At the r2SCAN level, Ca2RhPt3 [R-3m] shows an elastic tensor component C11 of 253 GPa, an elastic tensor component C12 of 102 GPa, an elastic tensor component C13 of 90.8 GPa, an elastic tensor component C33 of 255 GPa, an elastic tensor component C44 of 62.7 GPa and an elastic tensor component C14 of 14.3 GPa.

At the r2SCAN level, Al2CrS4 [P-1] shows an elastic tensor component C24 of 15.1 GPa, an elastic tensor component C25 of 3.9 GPa, an elastic tensor component C26 of -8.6 GPa, an elastic tensor component C34 of 16.1 GPa, an elastic tensor component C35 of 18.6 GPa and an elastic tensor component C36 of -6.1 GPa.

According to r2SCAN+rVV10, Mg3Al2Se6 [R3] has an elastic tensor component C15 of 0.2 GPa.

At the r2SCAN level, RhPd3Zn4 [Pmmm] shows an elastic tensor component C44 of 53.7 GPa, an elastic tensor component C55 of 93.0 GPa and an elastic tensor component C66 of 94.1 GPa.

According to r2SCAN, Pd3As [I-4] has an elastic tensor component C16 of -6.2 GPa.

According to r2SCAN, Dy2Ir3Ge5 [Ibam] has an elastic tensor component C44 of 72.8 GPa, an elastic tensor component C55 of 37.3 GPa and an elastic tensor component C66 of 71.7 GPa.

At the r2SCAN level, La6Zn23 [Fm-3m] shows an elastic tensor component C11 of 117 GPa, an elastic tensor component C12 of 40.5 GPa and an elastic tensor component C44 of 36.0 GPa.

At the r2SCAN level, MnCo2NiGa4 [R-3m] shows an elastic tensor component C11 of 256 GPa, an elastic tensor component C12 of 129 GPa, an elastic tensor component C13 of 96.5 GPa, an elastic tensor component C33 of 262 GPa, an elastic tensor component C44 of 51.6 GPa and an elastic tensor component C14 of -36.7 GPa.